Co₃AlFe₂ (P3̄m1) by MS2 (remark: doubtful: it includes the strain energy of another functional's geometry) -> mixing energy relative to CoFe and CoAl in the Pm3̄m structure -34.34 meV per atom